{"compound": "cubic Al", "space_group": "Fm-3m", "system": "interstitial S diffusion, under 1 bar of S2, as if the solution stayed dilute and no compound formed", "method": "RPBE + harmonic transition-state theory on rescaled r2SCAN geometries and vibrations", "remark": "not checked against measurements; the barrier differs much at the rougher settings that chose the path", "log10 P (permeability in atoms/m/s, T = 100 °C)": -7.1, "log10 P (permeability in atoms/m/s, T = 400 °C)": 4.0, "log10 P (permeability in atoms/m/s, T = 800 °C)": 9.2}
{"compound": "tetragonal Ti2CN", "space_group": "I4_1/amd", "system": "interstitial O diffusion, at rest O takes a site of N and pushes that atom out, in the fastest direction, along [001], under 1 bar each of H2O and H2, as if the solution stayed dilute and no compound formed", "method": "PBEsol + harmonic transition-state theory on rescaled r2SCAN geometries and vibrations", "remark": "not checked against measurements; the lowest interstitial has a host atom off its site, which may take a high barrier to reach; in the undisturbed crystal it would dissolve less, bind to vacancies much more strongly and perhaps move faster; reaching this path from the most stable site may cost more", "log10 P (permeability in atoms/m/s, T = 100 °C)": -46.8, "log10 P (permeability in atoms/m/s, T = 400 °C)": -17.1, "log10 P (permeability in atoms/m/s, T = 800 °C)": -3.2}
{"compound": "OsAl", "space_group": "Pm-3m", "system": "He migration by the interstitial mechanism, under 1 bar of He, as if the solution stayed dilute and no compound formed", "method": "PBEsol + harmonic transition-state theory on rescaled r2SCAN geometries and vibrations", "remark": "not checked against measurements", "log10 P (permeability in atoms/m/s, T = 100 °C)": -57.0, "log10 P (permeability in atoms/m/s, T = 400 °C)": -24.2, "log10 P (permeability in atoms/m/s, T = 800 °C)": -9.0}
{"compound": "cubic Al3Sc", "space_group": "Pm-3m", "system": "interstitial Br diffusion, at rest Br takes a site of Al and pushes that atom out, under 1 bar each of HBr and H2, as if the solution stayed dilute and no compound formed", "method": "RPBE + harmonic transition-state theory on rescaled r2SCAN geometries and vibrations", "remark": "not checked against measurements; the small cell strains the saddle, raising its energy", "log10 P (permeability in atoms/m/s, T = 100 °C)": -65.1, "log10 P (permeability in atoms/m/s, T = 400 °C)": -28.5, "log10 P (permeability in atoms/m/s, T = 800 °C)": -11.4}